First-principles data

HSE06 gives Zn2NF (zinc nitride fluoride) (#26) a calculated E_g of 2.52 eV. When Zn2NF (phase not stated) is measured, the band gap is 2.8 eV.
r²SCAN+D4 gives SiI2 (silicon diiodide) (#166) a minimum splitting between the top two valence bands near the VBM of 1.42 eV, a hole effective mass in the lightest direction of 0.97 m_0, a maximum eigenvalue of the hole effective-mass tensor of 1.32 m_0, an energy separation to the next band at the valence band maximum of 1.62 eV and an average in-plane m_e* of 0.25 m_0.